Relaxed structures from a DFT study of the etch step *TiBr3 + HBr(g) → *TiBr3-Br + H (on 1 O), where Br is shared with Ti (HBr splitting its H-Br bond; once the site has reacted with 3 HBr) on bare anatase TiO2(001)

They can include metastable forms and reference structures, such as a clean host or a free molecule. Learned potentials proposed many of the starting structures, and made any amorphous part.

A slab (Br3H3O72Ti36), relaxed in r2SCAN+rVV10 with the first 54 atoms held:
114
Lattice="11.3252 0 0 0 11.3252 0 0 0 22.5" pbc="T T F"
O 3.769 2.027 6
O 7.544 2.027 6
O 11.319 2.027 6
O 3.769 5.802 6
O 7.544 5.802 6
O 11.319 5.802 6
O 3.769 9.577 6
O 7.544 9.577 6
O 11.319 9.577 6
Ti 3.769 3.681 6.552
Ti 7.544 3.681 6.552
Ti 11.319 3.681 6.552
Ti 3.769 7.456 6.552
Ti 7.544 7.456 6.552
Ti 11.319 7.456 6.552
Ti 3.769 11.231 6.552
Ti 7.544 11.231 6.552
Ti 11.319 11.231 6.552
O 1.882 0.134 6.915
O 5.657 0.134 6.915
O 9.432 0.134 6.915
O 1.882 3.909 6.915
O 5.657 3.909 6.915
O 9.432 3.909 6.915
O 1.882 7.684 6.915
O 5.657 7.684 6.915
O 9.432 7.684 6.915
O 3.769 3.637 8.476
O 7.544 3.637 8.476
O 11.319 3.637 8.476
O 3.769 7.412 8.476
O 7.544 7.412 8.476
O 11.319 7.412 8.476
O 3.769 11.187 8.476
O 7.544 11.187 8.476
O 11.319 11.187 8.476
Ti 1.881 3.761 8.87
Ti 5.657 3.761 8.87
Ti 9.432 3.761 8.87
Ti 1.881 7.536 8.87
Ti 5.657 7.536 8.87
Ti 9.432 7.536 8.87
Ti 1.881 11.311 8.87
Ti 5.657 11.311 8.87
Ti 9.432 11.311 8.87
O 1.881 1.839 9.29
O 5.657 1.839 9.29
O 9.432 1.839 9.29
O 1.881 5.614 9.29
O 5.657 5.614 9.29
O 9.432 5.614 9.29
O 1.881 9.389 9.29
O 5.657 9.389 9.29
O 9.432 9.389 9.29
O 1.805 7.505 10.837
O 5.7 7.514 10.847
O 1.887 3.736 10.87
O 5.679 3.743 10.854
O 9.428 3.724 10.862
O 9.391 7.51 10.858
O 1.97 11.272 10.872
O 5.559 11.284 10.871
O 9.437 11.278 10.862
Ti 1.8 5.594 11.245
Ti 5.68 5.641 11.246
Ti 1.857 1.812 11.289
Ti 5.638 1.87 11.283
Ti 9.588 1.87 11.287
Ti 9.43 5.628 11.266
Ti 1.823 9.369 11.251
Ti 5.611 9.418 11.266
Ti 9.408 9.421 11.267
O 0.068 1.84 11.527
O 3.758 5.694 11.603
O 7.556 1.776 11.713
O 3.784 2.043 11.73
O 7.538 5.532 11.66
O 11.287 5.585 11.657
O 3.741 9.216 11.664
O 11.278 9.344 11.662
O 7.495 9.353 11.695
O 5.643 5.749 13.208
O 9.412 5.684 13.22
O 1.852 5.761 13.179
O 1.845 9.41 13.189
O 5.653 1.907 13.256
O 9.483 1.861 13.287
O 5.563 9.527 13.281
O 9.409 9.498 13.256
O 2.156 1.564 13.49
Ti 3.746 5.787 13.467
Ti 7.55 1.713 13.592
Ti 7.539 5.505 13.585
Ti 3.726 9.148 13.591
Ti 7.498 9.314 13.605
Ti 11.248 9.327 13.647
H 10.156 1.251 13.662
Ti 3.888 2.344 13.705
Ti 11.288 5.852 13.664
O 0.049 11.289 13.87
O 7.529 0.04 14.129
O 7.519 3.834 14.078
O 3.7 4.047 14.079
O 7.505 7.646 14.114
O 11.217 7.576 14.091
O 3.746 7.494 14.228
Ti 1.486 0.352 14.752
O 3.319 10.64 14.764
O 0.026 4.842 15.114
H 3.992 11.083 15.322
H 0.216 3.936 15.406
Br 4.394 1.772 16.096
Br 0.71 9.584 16.176
Br 0.659 1.877 16.412

A slab (Br3H3O72Ti36), relaxed in r2SCAN+rVV10 with the first 54 atoms held:
114
Lattice="11.3252 0 0 0 11.3252 0 0 0 22.5" pbc="T T F"
O 3.769 2.027 6
O 7.544 2.027 6
O 11.319 2.027 6
O 3.769 5.802 6
O 7.544 5.802 6
O 11.319 5.802 6
O 3.769 9.577 6
O 7.544 9.577 6
O 11.319 9.577 6
Ti 3.769 3.681 6.552
Ti 7.544 3.681 6.552
Ti 11.319 3.681 6.552
Ti 3.769 7.456 6.552
Ti 7.544 7.456 6.552
Ti 11.319 7.456 6.552
Ti 3.769 11.231 6.552
Ti 7.544 11.231 6.552
Ti 11.319 11.231 6.552
O 1.882 0.134 6.915
O 5.657 0.134 6.915
O 9.432 0.134 6.915
O 1.882 3.909 6.915
O 5.657 3.909 6.915
O 9.432 3.909 6.915
O 1.882 7.684 6.915
O 5.657 7.684 6.915
O 9.432 7.684 6.915
O 3.769 3.637 8.476
O 7.544 3.637 8.476
O 11.319 3.637 8.476
O 3.769 7.412 8.476
O 7.544 7.412 8.476
O 11.319 7.412 8.476
O 3.769 11.187 8.476
O 7.544 11.187 8.476
O 11.319 11.187 8.476
Ti 1.881 3.761 8.87
Ti 5.657 3.761 8.87
Ti 9.432 3.761 8.87
Ti 1.881 7.536 8.87
Ti 5.657 7.536 8.87
Ti 9.432 7.536 8.87
Ti 1.881 11.311 8.87
Ti 5.657 11.311 8.87
Ti 9.432 11.311 8.87
O 1.881 1.839 9.29
O 5.657 1.839 9.29
O 9.432 1.839 9.29
O 1.881 5.614 9.29
O 5.657 5.614 9.29
O 9.432 5.614 9.29
O 1.881 9.389 9.29
O 5.657 9.389 9.29
O 9.432 9.389 9.29
O 1.841 7.498 10.81
O 1.89 3.74 10.87
O 5.627 3.728 10.861
O 9.462 3.729 10.861
O 5.704 7.516 10.854
O 9.407 7.509 10.858
O 1.94 11.274 10.877
O 5.583 11.296 10.87
O 9.419 11.28 10.863
Ti 1.843 1.827 11.241
Ti 1.857 5.619 11.248
Ti 5.618 1.862 11.306
Ti 9.589 1.866 11.283
Ti 5.694 5.64 11.251
Ti 9.45 5.633 11.266
Ti 1.886 9.365 11.252
Ti 5.612 9.421 11.285
Ti 9.405 9.427 11.27
O 0.049 1.808 11.519
O 3.778 5.712 11.604
O 11.299 9.362 11.641
O 7.533 1.788 11.726
O 7.564 5.511 11.651
O 11.319 5.624 11.68
O 3.764 9.308 11.672
O 7.511 9.354 11.697
O 3.714 1.944 11.806
O 1.864 9.018 13.128
O 5.677 5.713 13.194
O 9.441 5.729 13.23
O 1.889 5.825 13.184
O 9.438 9.455 13.245
O 9.473 1.903 13.282
O 5.645 1.951 13.296
O 5.584 9.541 13.283
Ti 3.781 5.836 13.488
Ti 7.531 1.726 13.6
O 1.831 1.954 13.631
Ti 7.559 5.514 13.582
Ti 0 5.824 13.647
Ti 11.31 9.178 13.561
Ti 7.513 9.308 13.605
Ti 3.859 2.285 13.745
Ti 3.714 9.311 13.66
H 10.179 1.514 13.817
O 3.239 11.215 13.835
H 1.28 2.701 13.944
O 3.753 4.005 14.042
O 7.545 0.054 14.125
O 7.554 3.855 14.115
O 3.873 7.521 14.148
O 7.513 7.638 14.112
O 11.244 7.504 14.311
O 0.375 10.755 14.414
O 0.163 4.326 14.643
Ti 1.853 0.268 14.974
H -0.001 3.921 15.505
Br 4.011 1.683 16.154
Br 2.739 9.576 16.248
Br 0.508 1.65 16.565

A slab (Br3H3O72Ti36), relaxed in r2SCAN+rVV10 with the first 54 atoms held:
114
Lattice="11.3252 0 0 0 11.3252 0 0 0 22.5" pbc="T T F"
O 3.769 2.027 6
O 7.544 2.027 6
O 11.319 2.027 6
O 3.769 5.802 6
O 7.544 5.802 6
O 11.319 5.802 6
O 3.769 9.577 6
O 7.544 9.577 6
O 11.319 9.577 6
Ti 3.769 3.681 6.552
Ti 7.544 3.681 6.552
Ti 11.319 3.681 6.552
Ti 3.769 7.456 6.552
Ti 7.544 7.456 6.552
Ti 11.319 7.456 6.552
Ti 3.769 11.231 6.552
Ti 7.544 11.231 6.552
Ti 11.319 11.231 6.552
O 1.882 0.134 6.915
O 5.657 0.134 6.915
O 9.432 0.134 6.915
O 1.882 3.909 6.915
O 5.657 3.909 6.915
O 9.432 3.909 6.915
O 1.882 7.684 6.915
O 5.657 7.684 6.915
O 9.432 7.684 6.915
O 3.769 3.637 8.476
O 7.544 3.637 8.476
O 11.319 3.637 8.476
O 3.769 7.412 8.476
O 7.544 7.412 8.476
O 11.319 7.412 8.476
O 3.769 11.187 8.476
O 7.544 11.187 8.476
O 11.319 11.187 8.476
Ti 1.881 3.761 8.87
Ti 5.657 3.761 8.87
Ti 9.432 3.761 8.87
Ti 1.881 7.536 8.87
Ti 5.657 7.536 8.87
Ti 9.432 7.536 8.87
Ti 1.881 11.311 8.87
Ti 5.657 11.311 8.87
Ti 9.432 11.311 8.87
O 1.881 1.839 9.29
O 5.657 1.839 9.29
O 9.432 1.839 9.29
O 1.881 5.614 9.29
O 5.657 5.614 9.29
O 9.432 5.614 9.29
O 1.881 9.389 9.29
O 5.657 9.389 9.29
O 9.432 9.389 9.29
O 1.833 7.494 10.811
O 1.904 3.74 10.868
O 5.625 3.727 10.861
O 9.447 3.734 10.854
O 5.702 7.517 10.854
O 9.405 7.512 10.856
O 1.93 11.273 10.88
O 5.568 11.293 10.868
O 9.446 11.284 10.872
Ti 1.85 1.82 11.243
Ti 1.857 5.612 11.246
Ti 5.682 5.638 11.249
Ti 5.618 1.856 11.304
Ti 9.596 1.864 11.289
Ti 9.424 5.632 11.256
Ti 1.886 9.358 11.256
Ti 5.612 9.418 11.285
Ti 9.418 9.426 11.276
O 0.056 1.851 11.519
O 7.548 5.527 11.648
O 3.765 5.722 11.607
O 7.532 1.74 11.713
O 11.309 5.622 11.671
O 3.765 9.304 11.671
O 7.517 9.367 11.698
O 11.304 9.357 11.653
O 3.719 1.935 11.812
O 1.867 8.985 13.128
O 5.66 5.704 13.191
O 9.426 5.733 13.213
O 1.871 5.762 13.199
O 5.659 1.997 13.29
O 9.455 2.088 13.269
O 9.448 9.424 13.251
O 5.587 9.529 13.284
Ti 3.771 5.826 13.495
Ti 7.536 1.757 13.582
O 1.844 1.901 13.633
Ti 7.541 5.549 13.591
Ti 11.305 5.773 13.611
Ti 11.319 9.133 13.578
Ti 7.52 9.32 13.602
H 10.049 2.696 13.745
Ti 3.718 9.301 13.663
Ti 3.864 2.283 13.756
O 3.244 11.171 13.837
H 1.252 2.625 13.92
O 7.568 0.072 14.079
O 7.548 3.903 14.146
O 3.738 3.994 14.066
O 7.507 7.643 14.116
O 3.859 7.494 14.159
O 11.258 7.443 14.304
O 0 4.144 14.496
O 0.403 10.662 14.497
Ti 1.86 0.231 14.995
H 0.14 3.857 15.412
Br 4.101 1.64 16.133
Br 2.81 9.558 16.267
Br 0.627 1.649 16.615

A slab (Br3H3O72Ti36), relaxed in r2SCAN+rVV10 with the first 54 atoms held:
114
Lattice="11.3252 0 0 0 11.3252 0 0 0 25" pbc="T T F"
O 3.769 2.027 6
O 7.544 2.027 6
O 11.319 2.027 6
O 3.769 5.802 6
O 7.544 5.802 6
O 11.319 5.802 6
O 3.769 9.577 6
O 7.544 9.577 6
O 11.319 9.577 6
Ti 3.769 3.681 6.552
Ti 7.544 3.681 6.552
Ti 11.319 3.681 6.552
Ti 3.769 7.456 6.552
Ti 7.544 7.456 6.552
Ti 11.319 7.456 6.552
Ti 3.769 11.231 6.552
Ti 7.544 11.231 6.552
Ti 11.319 11.231 6.552
O 1.882 0.134 6.915
O 5.657 0.134 6.915
O 9.432 0.134 6.915
O 1.882 3.909 6.915
O 5.657 3.909 6.915
O 9.432 3.909 6.915
O 1.882 7.684 6.915
O 5.657 7.684 6.915
O 9.432 7.684 6.915
O 3.769 3.637 8.476
O 7.544 3.637 8.476
O 11.319 3.637 8.476
O 3.769 7.412 8.476
O 7.544 7.412 8.476
O 11.319 7.412 8.476
O 3.769 11.187 8.476
O 7.544 11.187 8.476
O 11.319 11.187 8.476
Ti 1.881 3.761 8.87
Ti 5.657 3.761 8.87
Ti 9.432 3.761 8.87
Ti 1.881 7.536 8.87
Ti 5.657 7.536 8.87
Ti 9.432 7.536 8.87
Ti 1.881 11.311 8.87
Ti 5.657 11.311 8.87
Ti 9.432 11.311 8.87
O 1.881 1.839 9.29
O 5.657 1.839 9.29
O 9.432 1.839 9.29
O 1.881 5.614 9.29
O 5.657 5.614 9.29
O 9.432 5.614 9.29
O 1.881 9.389 9.29
O 5.657 9.389 9.29
O 9.432 9.389 9.29
O 1.835 7.494 10.811
O 1.904 3.74 10.868
O 5.627 3.727 10.86
O 9.447 3.734 10.854
O 5.703 7.517 10.854
O 9.406 7.512 10.856
O 1.931 11.273 10.88
O 5.569 11.293 10.868
O 9.447 11.284 10.872
Ti 1.85 1.819 11.243
Ti 1.858 5.612 11.245
Ti 5.683 5.637 11.249
Ti 5.619 1.856 11.303
Ti 9.596 1.864 11.291
Ti 9.425 5.632 11.255
Ti 1.888 9.358 11.256
Ti 5.613 9.418 11.286
Ti 9.419 9.426 11.276
O 0.056 1.851 11.519
O 7.549 5.527 11.648
O 3.766 5.722 11.606
O 7.533 1.739 11.712
O 11.309 5.623 11.671
O 3.766 9.303 11.672
O 7.518 9.367 11.698
O 11.306 9.357 11.653
O 3.72 1.934 11.811
O 1.868 8.985 13.128
O 5.661 5.703 13.191
O 9.427 5.729 13.213
O 1.872 5.761 13.198
O 5.659 1.996 13.289
O 9.455 2.091 13.27
O 9.449 9.424 13.251
O 5.588 9.528 13.284
Ti 3.772 5.824 13.494
Ti 7.535 1.756 13.582
O 1.844 1.899 13.629
Ti 7.542 5.548 13.591
Ti 11.305 5.773 13.61
Ti 11.32 9.133 13.578
Ti 7.521 9.32 13.602
H 10.046 2.699 13.749
Ti 3.719 9.299 13.663
Ti 3.865 2.281 13.754
O 3.244 11.173 13.835
H 1.25 2.623 13.914
O 7.568 0.071 14.078
O 7.546 3.901 14.146
O 3.738 3.993 14.064
O 7.508 7.642 14.115
O 3.86 7.494 14.157
O 11.259 7.442 14.303
O 0.001 4.141 14.495
O 0.404 10.661 14.498
Ti 1.863 0.23 14.994
H 0.17 3.861 15.407
Br 4.111 1.639 16.131
Br 2.813 9.557 16.266
Br 0.637 1.65 16.615

A slab (Br4H4O72Ti36), relaxed in r2SCAN+rVV10 with the first 54 atoms held:
116
Lattice="11.3252 0 0 0 11.3252 0 0 0 25" pbc="T T F"
O 3.769 2.027 6
O 7.544 2.027 6
O 11.319 2.027 6
O 3.769 5.802 6
O 7.544 5.802 6
O 11.319 5.802 6
O 3.769 9.577 6
O 7.544 9.577 6
O 11.319 9.577 6
Ti 3.769 3.681 6.552
Ti 7.544 3.681 6.552
Ti 11.319 3.681 6.552
Ti 3.769 7.456 6.552
Ti 7.544 7.456 6.552
Ti 11.319 7.456 6.552
Ti 3.769 11.231 6.552
Ti 7.544 11.231 6.552
Ti 11.319 11.231 6.552
O 1.882 0.134 6.915
O 5.657 0.134 6.915
O 9.432 0.134 6.915
O 1.882 3.909 6.915
O 5.657 3.909 6.915
O 9.432 3.909 6.915
O 1.882 7.684 6.915
O 5.657 7.684 6.915
O 9.432 7.684 6.915
O 3.769 3.637 8.476
O 7.544 3.637 8.476
O 11.319 3.637 8.476
O 3.769 7.412 8.476
O 7.544 7.412 8.476
O 11.319 7.412 8.476
O 3.769 11.187 8.476
O 7.544 11.187 8.476
O 11.319 11.187 8.476
Ti 1.881 3.761 8.87
Ti 5.657 3.761 8.87
Ti 9.432 3.761 8.87
Ti 1.881 7.536 8.87
Ti 5.657 7.536 8.87
Ti 9.432 7.536 8.87
Ti 1.881 11.311 8.87
Ti 5.657 11.311 8.87
Ti 9.432 11.311 8.87
O 1.881 1.839 9.29
O 5.657 1.839 9.29
O 9.432 1.839 9.29
O 1.881 5.614 9.29
O 5.657 5.614 9.29
O 9.432 5.614 9.29
O 1.881 9.389 9.29
O 5.657 9.389 9.29
O 9.432 9.389 9.29
O 9.481 3.737 10.846
O 1.831 7.495 10.812
O 1.904 3.742 10.866
O 5.597 3.731 10.851
O 5.712 7.516 10.858
O 9.386 7.514 10.86
O 1.933 11.266 10.878
O 5.57 11.293 10.873
O 9.445 11.283 10.876
Ti 1.866 1.819 11.228
Ti 1.859 5.612 11.245
Ti 5.676 5.635 11.247
Ti 5.647 1.859 11.298
Ti 9.617 1.864 11.286
Ti 9.426 5.63 11.251
Ti 1.877 9.356 11.261
Ti 5.628 9.419 11.296
Ti 9.383 9.427 11.29
O 0.077 1.84 11.533
O 7.547 5.498 11.642
O 3.763 5.723 11.615
O 7.541 1.792 11.672
O 11.312 5.638 11.67
O 3.76 9.296 11.679
O 7.511 9.387 11.734
O 11.286 9.357 11.672
O 3.703 1.927 11.835
O 1.855 8.974 13.135
O 9.479 2.141 13.245
O 1.87 5.731 13.203
O 5.657 5.664 13.191
O 9.43 5.694 13.208
O 5.67 2.041 13.25
O 9.423 9.402 13.287
O 5.588 9.494 13.284
Ti 3.771 5.794 13.507
Ti 7.556 1.833 13.564
Ti 7.542 5.527 13.579
Ti 11.306 5.758 13.61
Ti 11.299 9.124 13.582
O 1.87 1.864 13.724
H 10.075 2.755 13.712
Ti 3.71 9.269 13.652
Ti 7.502 9.271 13.689
Ti 3.884 2.259 13.761
O 3.264 11.129 13.872
O 7.584 0.168 14.026
H 1.286 2.595 14.007
O 3.727 3.963 14.105
O 7.519 7.562 14.074
O 7.556 3.896 14.191
O 3.854 7.462 14.166
O 11.249 7.425 14.301
O 0 4.123 14.506
O 0.382 10.661 14.505
Ti 1.857 0.18 15.012
H 0.117 3.878 15.435
Br 4.405 1.532 16.112
H 6.045 10.897 16.152
Br 2.768 9.517 16.299
Br 6.724 9.636 16.38
Br 0.843 1.616 16.729

A slab (Br4H4O72Ti36), relaxed in r2SCAN+rVV10 with the first 54 atoms held:
116
Lattice="11.3252 0 0 0 11.3252 0 0 0 25" pbc="T T F"
O 3.769 2.027 6
O 7.544 2.027 6
O 11.319 2.027 6
O 3.769 5.802 6
O 7.544 5.802 6
O 11.319 5.802 6
O 3.769 9.577 6
O 7.544 9.577 6
O 11.319 9.577 6
Ti 3.769 3.681 6.552
Ti 7.544 3.681 6.552
Ti 11.319 3.681 6.552
Ti 3.769 7.456 6.552
Ti 7.544 7.456 6.552
Ti 11.319 7.456 6.552
Ti 3.769 11.231 6.552
Ti 7.544 11.231 6.552
Ti 11.319 11.231 6.552
O 1.882 0.134 6.915
O 5.657 0.134 6.915
O 9.432 0.134 6.915
O 1.882 3.909 6.915
O 5.657 3.909 6.915
O 9.432 3.909 6.915
O 1.882 7.684 6.915
O 5.657 7.684 6.915
O 9.432 7.684 6.915
O 3.769 3.637 8.476
O 7.544 3.637 8.476
O 11.319 3.637 8.476
O 3.769 7.412 8.476
O 7.544 7.412 8.476
O 11.319 7.412 8.476
O 3.769 11.187 8.476
O 7.544 11.187 8.476
O 11.319 11.187 8.476
Ti 1.881 3.761 8.87
Ti 5.657 3.761 8.87
Ti 9.432 3.761 8.87
Ti 1.881 7.536 8.87
Ti 5.657 7.536 8.87
Ti 9.432 7.536 8.87
Ti 1.881 11.311 8.87
Ti 5.657 11.311 8.87
Ti 9.432 11.311 8.87
O 1.881 1.839 9.29
O 5.657 1.839 9.29
O 9.432 1.839 9.29
O 1.881 5.614 9.29
O 5.657 5.614 9.29
O 9.432 5.614 9.29
O 1.881 9.389 9.29
O 5.657 9.389 9.29
O 9.432 9.389 9.29
O 9.473 3.737 10.846
O 1.83 7.497 10.81
O 1.901 3.742 10.869
O 5.598 3.73 10.853
O 5.715 7.517 10.857
O 9.392 7.513 10.859
O 1.934 11.266 10.879
O 5.573 11.292 10.873
O 9.438 11.282 10.876
Ti 1.857 1.816 11.236
Ti 1.856 5.611 11.242
Ti 5.675 5.635 11.244
Ti 9.427 5.629 11.249
Ti 5.633 1.859 11.301
Ti 9.605 1.864 11.287
Ti 1.884 9.356 11.262
Ti 5.632 9.42 11.295
Ti 9.397 9.427 11.287
O 0.064 1.838 11.517
O 7.547 5.496 11.636
O 3.761 5.732 11.605
O 7.531 1.787 11.684
O 11.309 5.635 11.668
O 3.77 9.298 11.684
O 7.517 9.38 11.727
O 11.295 9.363 11.672
O 3.706 1.928 11.819
O 1.865 8.961 13.134
O 9.472 2.139 13.245
O 5.656 5.666 13.185
O 9.427 5.697 13.207
O 1.868 5.754 13.198
O 5.655 2.037 13.27
O 9.431 9.392 13.282
O 5.601 9.496 13.303
Ti 3.769 5.812 13.495
Ti 7.546 1.834 13.572
Ti 7.54 5.521 13.568
Ti 11.305 5.76 13.608
Ti 11.316 9.119 13.586
O 1.847 1.875 13.66
H 10.069 2.75 13.714
Ti 7.519 9.25 13.669
Ti 3.721 9.278 13.66
Ti 3.867 2.283 13.751
O 3.247 11.141 13.846
H 1.254 2.598 13.945
O 7.584 0.173 14.056
O 3.719 3.991 14.081
O 7.506 7.543 14.073
O 7.55 3.891 14.194
O 3.867 7.473 14.175
O 11.248 7.423 14.311
O 0.003 4.122 14.489
O 0.407 10.641 14.515
Ti 1.868 0.211 15.001
H 0.132 3.836 15.405
Br 4.156 1.607 16.121
Br 2.818 9.541 16.29
Br 7.277 9.793 16.375
Br 0.669 1.634 16.644
H 7.133 8.475 16.905

A slab (Br4H4O72Ti36), relaxed in r2SCAN+rVV10 with the first 54 atoms held:
116
Lattice="11.3252 0 0 0 11.3252 0 0 0 25" pbc="T T F"
O 3.769 2.027 6
O 7.544 2.027 6
O 11.319 2.027 6
O 3.769 5.802 6
O 7.544 5.802 6
O 11.319 5.802 6
O 3.769 9.577 6
O 7.544 9.577 6
O 11.319 9.577 6
Ti 3.769 3.681 6.552
Ti 7.544 3.681 6.552
Ti 11.319 3.681 6.552
Ti 3.769 7.456 6.552
Ti 7.544 7.456 6.552
Ti 11.319 7.456 6.552
Ti 3.769 11.231 6.552
Ti 7.544 11.231 6.552
Ti 11.319 11.231 6.552
O 1.882 0.134 6.915
O 5.657 0.134 6.915
O 9.432 0.134 6.915
O 1.882 3.909 6.915
O 5.657 3.909 6.915
O 9.432 3.909 6.915
O 1.882 7.684 6.915
O 5.657 7.684 6.915
O 9.432 7.684 6.915
O 3.769 3.637 8.476
O 7.544 3.637 8.476
O 11.319 3.637 8.476
O 3.769 7.412 8.476
O 7.544 7.412 8.476
O 11.319 7.412 8.476
O 3.769 11.187 8.476
O 7.544 11.187 8.476
O 11.319 11.187 8.476
Ti 1.881 3.761 8.87
Ti 5.657 3.761 8.87
Ti 9.432 3.761 8.87
Ti 1.881 7.536 8.87
Ti 5.657 7.536 8.87
Ti 9.432 7.536 8.87
Ti 1.881 11.311 8.87
Ti 5.657 11.311 8.87
Ti 9.432 11.311 8.87
O 1.881 1.839 9.29
O 5.657 1.839 9.29
O 9.432 1.839 9.29
O 1.881 5.614 9.29
O 5.657 5.614 9.29
O 9.432 5.614 9.29
O 1.881 9.389 9.29
O 5.657 9.389 9.29
O 9.432 9.389 9.29
O 9.471 3.737 10.845
O 1.829 7.497 10.81
O 1.899 3.742 10.869
O 5.596 3.731 10.853
O 5.714 7.517 10.857
O 9.39 7.513 10.859
O 1.933 11.266 10.879
O 5.573 11.291 10.873
O 9.434 11.282 10.877
Ti 1.855 1.816 11.236
Ti 1.855 5.612 11.242
Ti 5.674 5.635 11.243
Ti 9.426 5.628 11.249
Ti 5.633 1.859 11.301
Ti 9.602 1.863 11.287
Ti 1.883 9.356 11.263
Ti 5.63 9.42 11.294
Ti 9.395 9.427 11.287
O 0.062 1.837 11.515
O 7.546 5.496 11.636
O 3.76 5.732 11.604
O 7.529 1.789 11.684
O 11.308 5.636 11.668
O 3.77 9.299 11.685
O 7.515 9.379 11.728
O 11.293 9.363 11.671
O 3.706 1.929 11.817
O 1.864 8.962 13.133
O 9.47 2.143 13.244
O 5.655 5.668 13.185
O 9.426 5.695 13.208
O 1.867 5.755 13.198
O 5.652 2.034 13.271
O 9.429 9.392 13.281
O 5.6 9.497 13.305
Ti 3.767 5.813 13.494
Ti 7.545 1.837 13.573
Ti 7.539 5.521 13.569
Ti 11.304 5.759 13.608
Ti 11.315 9.118 13.585
O 1.844 1.877 13.653
Ti 3.864 2.283 13.748
H 10.07 2.751 13.713
Ti 7.518 9.248 13.67
Ti 3.721 9.279 13.661
O 3.245 11.143 13.845
H 1.25 2.6 13.937
O 7.585 0.177 14.056
O 3.718 3.991 14.078
O 7.503 7.542 14.075
O 7.547 3.891 14.195
O 3.865 7.474 14.173
O 11.248 7.423 14.31
O 0.003 4.12 14.486
O 0.406 10.641 14.511
Ti 1.866 0.214 14.997
H 0.133 3.827 15.4
Br 4.136 1.613 16.123
Br 2.814 9.542 16.288
Br 7.314 9.814 16.369
Br 0.648 1.634 16.638
H 7.172 8.507 16.925

A slab (Br4H4O72Ti36), relaxed in r2SCAN+rVV10 with the first 54 atoms held:
116
Lattice="11.3252 0 0 0 11.3252 0 0 0 25" pbc="T T F"
O 3.769 2.027 6
O 7.544 2.027 6
O 11.319 2.027 6
O 3.769 5.802 6
O 7.544 5.802 6
O 11.319 5.802 6
O 3.769 9.577 6
O 7.544 9.577 6
O 11.319 9.577 6
Ti 3.769 3.681 6.552
Ti 7.544 3.681 6.552
Ti 11.319 3.681 6.552
Ti 3.769 7.456 6.552
Ti 7.544 7.456 6.552
Ti 11.319 7.456 6.552
Ti 3.769 11.231 6.552
Ti 7.544 11.231 6.552
Ti 11.319 11.231 6.552
O 1.882 0.134 6.915
O 5.657 0.134 6.915
O 9.432 0.134 6.915
O 1.882 3.909 6.915
O 5.657 3.909 6.915
O 9.432 3.909 6.915
O 1.882 7.684 6.915
O 5.657 7.684 6.915
O 9.432 7.684 6.915
O 3.769 3.637 8.476
O 7.544 3.637 8.476
O 11.319 3.637 8.476
O 3.769 7.412 8.476
O 7.544 7.412 8.476
O 11.319 7.412 8.476
O 3.769 11.187 8.476
O 7.544 11.187 8.476
O 11.319 11.187 8.476
Ti 1.881 3.761 8.87
Ti 5.657 3.761 8.87
Ti 9.432 3.761 8.87
Ti 1.881 7.536 8.87
Ti 5.657 7.536 8.87
Ti 9.432 7.536 8.87
Ti 1.881 11.311 8.87
Ti 5.657 11.311 8.87
Ti 9.432 11.311 8.87
O 1.881 1.839 9.29
O 5.657 1.839 9.29
O 9.432 1.839 9.29
O 1.881 5.614 9.29
O 5.657 5.614 9.29
O 9.432 5.614 9.29
O 1.881 9.389 9.29
O 5.657 9.389 9.29
O 9.432 9.389 9.29
O 1.831 7.498 10.809
O 1.945 3.743 10.864
O 5.558 3.732 10.859
O 9.466 3.725 10.856
O 5.701 7.519 10.856
O 9.371 7.507 10.863
O 1.915 11.269 10.879
O 5.572 11.301 10.877
O 9.445 11.282 10.87
Ti 1.874 1.829 11.222
Ti 1.861 5.619 11.243
Ti 5.674 5.642 11.249
Ti 5.631 1.866 11.316
Ti 9.622 1.87 11.279
Ti 9.438 5.63 11.255
Ti 1.815 9.36 11.257
Ti 5.631 9.424 11.291
Ti 9.384 9.427 11.294
O 0.089 1.853 11.538
O 7.542 5.486 11.639
O 11.319 5.614 11.635
O 3.772 5.752 11.63
O 7.535 1.828 11.682
O 3.731 9.327 11.668
O 11.256 9.323 11.679
O 7.508 9.377 11.733
O 3.684 1.899 11.916
O 1.814 8.997 13.13
O 9.436 5.633 13.204
O 5.661 5.723 13.203
O 1.884 5.788 13.185
O 9.511 1.87 13.274
O 5.669 2.04 13.262
O 5.581 9.48 13.251
O 9.41 9.451 13.305
Ti 3.776 5.858 13.52
Ti 7.564 1.781 13.576
Ti 7.553 5.499 13.567
Ti 11.319 5.779 13.597
Ti 3.691 9.235 13.592
Ti 11.279 9.202 13.649
H 10.155 1.247 13.659
Ti 7.488 9.261 13.689
O 1.952 1.938 13.842
Ti 3.921 2.37 13.844
O 0.233 11.113 13.911
O 7.535 0.125 14.065
H 1.391 2.689 14.141
O 7.567 3.852 14.147
O 7.538 7.555 14.071
O 3.766 4.073 14.16
O 11.145 7.447 14.205
O 3.806 7.52 14.265
O 3.174 10.827 14.377
O 0.188 4.281 14.635
Ti 1.558 0.214 14.962
H 10.946 3.873 15.297
Br 4.508 1.639 16.144
H 5.881 10.917 16.112
Br 0.975 9.411 16.234
Br 6.454 9.601 16.346
Br 0.67 1.644 16.718
